DFT results

Compound; Symmetry; Case; Theory; Remark; Surface energy σ [J/m^2]
Ni2PtRu3(100); Pmma; 3.7 Å film; r2SCAN; -; 2.53
Ga3NiSc3Ge2(10-10); P-62m; 17.2 Å film; LDA; doubtful: it includes the strain energy of another functional's geometry; 1.25